Simulation summary

compound & space group & theory & remark & energy of formation [eV/atom] \\
\hline
Y2Pt10Zn3Ga & Amm2 & GGA-PBEsol & - & -0.78 \\
IrPd2Ge4 & P-1 & r2SCAN+rVV10 & doubtful: it includes the strain energy of another functional's geometry & -0.30 \\
BaAgZn2 & R-3m, rhombohedral & r2SCAN+SOC & - & -0.21 \\
Pd2Ni2GeTi & P4mm, tetragonal & HSE & doubtful: it includes the strain energy of another functional's geometry & -0.46 \\
RbMg2Zn2As3 & P-4m2, tetragonal & MS2 & doubtful: it includes the strain energy of another functional's geometry & -0.49 \\
MoMnFeZn & F-43m & r²SCAN & doubtful & 0.12 \\
LaVNO & P4/mmm, tetragonal & TPSS & doubtful: it includes the strain energy of another functional's geometry & -1.37 \\
IrRhZnGa & F-43m & PET-OMat-S (machine-learned potential) & - & -0.47 \\